Task: estimate the ωB97X-D3(BJ) result for gaseous FeCpEt(CO)⁻ (doublet, rearranged, anion of: carbonyl(cyclopentadienyl)(ethyl)iron).
Answer: net Hirshfeld charge on the Fe atom -0.01 e and Hirshfeld atomic spin population of iron 1.14

Task: estimate the transition-state theory on rev-vdW-DF2//r2SCAN+rVV10 result for the reaction Ge-O-H* + HfCl4 → Ge-O-HfCl3* + HCl (next cycle's ligand exchange; following O-H* + GeCl4 → O-GeCl3* + HCl and then O-GeCl3* + H2O → O-GeCl2(OH)* + HCl and then O-GeCl2(OH)* + H2O → O-GeCl(OH)2* + HCl and then O-GeCl(OH)2* + H2O → O-Ge(OH)3* + HCl; the grafted Ge is bonded to one O of the surface) on α-cristobalite SiO₂(101) surface with a single-silanol density of 4.9 nm⁻² (1.63 nm² simulation cell) (remark: r2SCAN+rVV10 missed its lab check on barriers; the products lie above the transition state).
Answer: log10(rate/s⁻¹) per free site from the gas at 1 Torr, 300 °C 4.3, log10(rate/s⁻¹) per free site from the gas at 1 Torr, 400 °C 3.9, log₁₀ of the first-order rate constant for reaction from the adsorbed state, in s⁻¹, at 100 °C 3.6, log₁₀ of the first-order rate constant for reaction from the adsorbed state, in s⁻¹, at 200 °C 5.6, log₁₀ of the first-order rate constant for reaction from the adsorbed state, in s⁻¹, at 300 °C 6.9 and log₁₀ of the first-order rate constant for reaction from the adsorbed state, in s⁻¹, at 400 °C 7.9

Q: What does RPBE//rev-vdW-DF2 give for the reaction AlH(Me-amd)* → AlH* + Me-amd* on Rh(111) (Me-amd: N,N'-dimethylacetamidinate) (remark: this method puts whole depositions too far uphill)?
A: The reaction energy at infinite separation of the adsorbed species is 1.35 eV.

Q: What does r²SCAN give for H_i in an Mo(110)/a-Al₂O₃/Mo(110) stack (5.9 Å from the electrode's outer plane at interface 1, in the amorphous Al₂O₃, 8.9×10¹³ per cm²) (remark: one site in one model)?
A: The equilibrium defect charge state at the electrode's Fermi level is 1 e, the number of electrons the electrode gains from the defect, from Bader analysis is 0.31, the net Bader charge of the H atom is 0.59 e and the minimum bond length at the H atom (H–O bond) is 0.970 Å.

Q: What does r2SCAN+rVV10 give for one Ni atom on a free-standing pristine WSe₂ monolayer with the trigonal prismatic 1H structure (at the saddle point for penetration through the sheet)?
A: The energy cost of deforming the sheet is 2.38 eV.

Task: estimate the DD-RSH-CAM result for Ga on Si's site in 4H-SiC in P63mc (on the 2b site with 4 C neighbours at a mean 1.89 Å) (remark: this charge state isn't settled).
Answer: shortest Ga–C bond length, q = 0 1.98 Å, Ga dopant offset from the lattice site at q = 0 0.03 Å, shortest Ga–C bond length, q = -1 2.00 Å and Ga dopant offset from the lattice site at q = -1 0.01 Å

Q: What does B2GP-PLYP-D3(BJ)//ωB97X-D3(BJ) give for the gas-phase dissociation ZnMe(SMe) → Zn(SMe) + CH3 (remark: not checked against measurements)?
A: The bond dissociation energy (BDE) at 0 K is 3.03 eV.

Q: What does rev-vdW-DF2 give for an ordered monolayer of the sulfonic acid C18H38O3S (R-SO3H → RSO3* + H*, R = octadecyl, H* on a surface anion) on bare (0001)-oriented α-Al₂O₃ substrate (grafting density 3.41 molecules/nm², 2 per simulation cell)?
A: The number of gauche dihedrals in the tail chains is 0 per cell, the mean number of adsorbate–substrate bonds is 1.5 per molecule and the average O–Al bond length (molecule–surface) is 1.84 Å.

Q: What does harmonic transition-state theory on optB88-vdW//rev-vdW-DF2 give for the dissociation of adsorbed SiCl₂SiCl₃ into adsorbed SiCl₃ and SiCl₂ on the Si-terminated C54 TiSi₂(111) surface (remark: the same calculation in rev-vdW-DF2 missed its lab check on barriers)?
A: The log₁₀ of the forward rate constant kf (s⁻¹) at 200 °C is 6.6, the log₁₀ of the forward rate constant kf (s⁻¹) at 300 °C is 7.7, the log₁₀ of the forward rate constant kf (s⁻¹) at 400 °C is 8.4 and the log10 kb (s⁻¹ per site, unit coverages) at 300 °C is 5.8.

Q: What does RPBE//r2SCAN+rVV10 give for the removal of one surface atom as ZnF2(g) on fluorinated wurtzite ZnO(0001), with 5.6 bridging F per nm², after adsorbing 3.7 HF per nm² (1.08 nm² cell) (remark: not checked against measurements; a rebuilt layer, which a real surface needn't reach; an upper bound; the polar slab has an unscreened field)?
A: The removal energy at the easiest site found, with any ligands taken from the surface is 2.36 eV.

Task: estimate the rev-vdW-DF2 result for tetragonal niobium trialuminide (101) in No. 139 (outer planes as cut: Al/Al/Nb/Al at depths of 0.0/0.9/1.8/2.6 Å, axes: 3.8 × 3.8 × 8.6 Å) (remark: not checked against measurements).
Answer: work function 3.98 eV

Q: What does r2SCAN+rVV10 give for the reaction Br* + H* → HBr(g) (recombinative desorption) at two top atoms that surface each other across a trough (Ge-Br and Ge-H) on otherwise H-covered Si(110) (1.25 nm² cell)?
A: The ΔZPE of reaction (to separated products) is -0.08 eV.

Q: What does r²SCAN give for Au incorporated on the Hf sublattice in monoclinic hafnia in No. 14 (defect charge of -1) (remark: such values missed their lab check)?
A: The initial-state O 1s core-level binding-energy shift relative to the perfect crystal (single atom 3.0 Å from the defect center, highest value among 3 inequivalent sites at that distance) is -0.08 eV and the defect-induced change in the 1s binding energy of one oxygen atom 3.1 Å from the center of the defect (initial-state model, relative to the perfect crystal) is -0.12 eV.

Q: What does TASK on r2SCAN geometries give for In2O3 (Ia-3) with Tl on 6.25% of the In sites (1.9×10²¹ cm⁻³) (periodic array of neutral dopants, site beside 6 O, at the undoped r2SCAN lattice, site symmetry 2, no spin-orbit coupling) (remark: the same calculation in HSE06 missed its lab check; another form is close in energy, and other methods may prefer it; other states lie between the host-like edges)?
A: The calculated Δ(EC − EV) on doping for the host-like band edges is -0.240 eV.

Q: What does r2SCAN + Landauer transport give for O at the asymmetric 61.9° grain boundary (1 -5 5)/(-7 -1 1) (Σ17) in bcc Mo (lowest arrangement found, 5.64 solute atoms per nm²) (remark: this method missed its lab check on pure metals' clean boundaries; a lower structure may exist)?
A: The added area-specific resistance vs. the undoped boundary is 0.425 fΩ m², the resistance–area product (RA) is 1.38 fΩ m², the mean electron reflection probability for incidence from the (1 5̄ 5) grain is 61.3 %, the mean electron reflection probability for incidence from the (7̄ 1̄ 1) grain is 63.4 % and the area-normalised Landauer conductance, G/A is 0.4528 ×10¹⁵ S/m².

Task: estimate the r²SCAN result for a Mo vacancy in monoclinic Al₈Mo₃ in No. 12 (multiplicity 2, point symmetry C_2h, lattice angle β = 101°).
Answer: relaxation volume in a 99-site supercell -1.6 Å3

Q: What does HSE06 on r2SCAN geometries give for an O atom (bonded to 1 In, 1 Ga and 2 Zn at 1.82 to 2.38 Å) in melt-quenched amorphous InGaZnO₄ (quench rate 3 K/ps) (no defects, quench #3) (remark: such values missed their lab check; a learned potential made the glass)?
A: The C_Q(¹⁷O) is -3.56 MHz.

Task: estimate the ωB97M-V//PBE0-D3(BJ) result for the gas-phase reaction [In(NH2)3]2 → 2 In(NH2)3 (remark: not checked against measurements).
Answer: enthalpy of dissociation at 298 K 192.1 kJ mol⁻¹, Gibbs free energy of reaction at 298 K and 1 bar 141 kJ mol⁻¹, Gibbs free energy of reaction at 500 K and 1 bar 102 kJ mol⁻¹ and Gibbs free energy of reaction at 700 K and 1 bar 62 kJ mol⁻¹

Task: estimate the r²SCAN result for Ru substituting for Rh at the Σ5 (310)[001] symmetric tilt grain boundary in CsCl-type RhAl (substituting on the most open Rh site, one solute atom per 0.84 nm²) (remark: not checked against measurements).
Answer: segregation energy E_seg (zero: solute substituting in bulk RhAl, negative: bound) 0.21 eV

Task: estimate the r2SCAN-D4//ωB97X-D3(BJ) result for gaseous NbI5 (name: niobium pentaiodide) (remark: not checked against measurements).
Answer: adiabatic IP (cation undergoes rearrangement) 8.01 eV and EA (adiabatic) 3.32 eV

Q: What does ωB97M-V/SMD//B3LYP-D4 give for the aqueous cleavage of the Si-N bond of Si(NHSiH3)(NH2)2-NH2 (a cluster model of silicon nitride) by water (helped by H3PO4) (3 further explicit waters, etchant at 1 mol/L, associative path) (remark: this method missed its lab check; ωB97M-V's Si-N barriers are far below those from measured etch rates)?
A: The gas-phase electronic contribution to the activation free energy at 25 °C is -40.8 kJ mol⁻¹, the continuum solvation contribution to the Gibbs energy of activation at 25 °C is 81.4 kJ mol⁻¹, the zero-point component ΔE_ZPE of the Gibbs activation energy at 25 °C is -11.9 kJ mol⁻¹, the thermal enthalpy correction to ΔG‡ (excluding ZPE) at 25 °C is 1.4 kJ mol⁻¹ and the −TΔ‡S (25 °C) is -3.1 kJ mol⁻¹.

Q: What does r²SCAN give for an O atom (bonded to 2 In and 1 Ga at 1.84 to 2.16 Å) in amorphous indium gallium zinc oxide with an atomic ratio of In:Ga:Zn = 1:3:2 (no defects, quench #3) (remark: such values missed their lab check; a learned potential made the glass)?
A: The C_Q(¹⁷O) is 5.39 MHz and the electric field gradient asymmetry parameter is 0.77.

Q: What does TASK give for a C dangling bond (backed by three Si, a C adatom on the hollow site) near the interface of SiO2 on the polar faces of 4H-SiC (model 4) (depth 0.4 Å in a-SiO₂ from interface 1, on Si-face 4H-SiC (0001)) (remark: one site in one model; the same calculation in HSE06 missed its lab check)?
A: The (0/-1) charge transition level above the VBM of 4H-SiC is 1.71 eV.

Task: estimate the transition-state theory on HSE06-D3(BJ)//r2SCAN+rVV10 result for tricarbonyl(trimethylenemethane)ruthenium adsorbed on a full inhibitor layer of acetic acid (bound by AcOH + OH* → C2H3O2* + H2O; 4.1 per nm²) on amorphous TiO₂ with 4.1×10¹⁴ OH/cm² (1.46 nm² surface unit cell, gas-phase pressure of 10 Pa) (remark: not checked against measurements; one patch of a glass that a learned potential made; with estimated vibrations).
Answer: log10 θeq of the intact molecule at 250 °C, neglecting reactions -5.8

Task: estimate the ωB97M-V//ωB97X-D3(BJ) result for the gas-phase dissociation SiClBrI⁻ → SiBrI⁻ + Cl (remark: not checked against measurements).
Answer: energy change on dissociation at 0 K 4.50 eV

Task: estimate the r²SCAN result for an O atom (neighbours Zn at 2.00 Å (which has 4 O), Zn at 2.07 Å (4 O), In at 2.09 Å (5 O), In at 2.19 Å (6 O); 3.06 Å from the defect) at an O vacancy (charge +1; the missing O was bonded to 1 In, 1 Ga and 1 Zn; nearest metals In at 1.9 Å, Zn at 2.2 Å, Ga at 2.8 Å, Zn at 3.1 Å and Zn at 3.3 Å) in amorphous In-Ga-Zn oxide (In:Ga:Zn = 1:1:4) (remark: a learned potential made the glass; it may ionize in a larger cell; this form is never the stable one in HSE06).
Answer: s-orbital spin population in the atom's PAW sphere 0.007 electrons and spin-up minus spin-down p occupancy of the atom's PAW sphere 0.045 electrons

Task: estimate the r2SCAN+rVV10 result for the reaction SiH2Cl2(g) → SiHCl2* + H* (dissociative adsorption) at the two atoms of one dimer (bare Si and bare Si) on clean Si(001)-2×1, with one As atom in the nearest like top site that isn't bonded to the site (2.36 nm² cell) (remark: not checked against measurements).
Answer: precursor-state adsorption energy before reaction (negative = bound) -0.39 eV and reaction energy ΔE, separated reactants → product -2.43 eV

Q: What does PBEsol on HSE06 geometries give for interstitial Zr in monoclinic ZrO2 in P21/c (charge -1, spin 1/2, about C1 symmetry, nucleus: Zr with 7 O at 2.04 to 2.29 Å, 3.37 Å from the atom with the most spin)?
A: The net spin within the atom's Voronoi cell is 0.015 electrons.

Q: What does a collision-limit estimate on CCSD(T)//PBE0-D3(BJ) give for the gas-phase reaction BMe2(NCO) → BMe2 + NCO (remark: not checked against measurements)?
A: The log10 of an upper bound on the high-pressure rate constant in s⁻¹ at 200 °C is -43.6, the log10 of an upper bound on the high-pressure rate constant in s⁻¹ at 300 °C is -32.7 and the log10 of an upper bound on the high-pressure rate constant in s⁻¹ at 400 °C is -25.0.

Task: estimate the r2SCAN+rVV10//rev-vdW-DF2 result for the reaction CHCCH* → CHCC* + H* on Mo/Si-terminated tetragonal MoSi2(110) (remark: not checked against measurements).
Answer: reaction energy at infinite separation of the adsorbed species 0.92 eV

Q: What does rev-vdW-DF2 give for CHCHCHCCHO adsorbed on the Cu(111) surface (remark: this method missed its lab check)?
A: The energy of formation from CH₄(g), H₂O(g) and H₂(g) is 7.37 eV.

Task: estimate the ωB97X-D3(BJ) result for the TS of the addition channel leading to MoO(SiH₃O)(SiH₃)Br₂ in the gas-phase reaction of MoO₂Br₂ with Si₂H₆ (via the spin-singlet route).
Answer: breaking Si-Si bond distance 2.72 Å, Mayer bond index of the cleaving Si–Si bond 0.45, r(Mo–Si) for the bond being formed 2.66 Å, forming-bond Mo-Si Mayer BO 0.64, r(Si–O) for the bond being formed 2.06 Å and forming-bond Si-O Mayer BO 0.48